* amorphous SiO2 with 4.1 OH per nm², reaction (O)2Si(OEt)2* + H2O → (O)2Si(OH)(OEt)* + EtOH (co-reactant's ligand exchange; following O-H* + Si(OEt)4 → O-Si(OEt)3* + EtOH and then O-H* + O-Si(OEt)3* → (O)2Si(OEt)2* + EtOH; the grafted Si is bonded to two O of the surface), 1.45 nm² cell: transition-state theory on r2SCAN+rVV10 (remark: this method missed its lab check on barriers; one patch of a glass that a learned potential made) log10(k_f/s⁻¹) at 300 °C starting from the adsorbed pre-reaction complex 1.4, log10(k_f/s⁻¹) at 400 °C starting from the adsorbed pre-reaction complex 2.6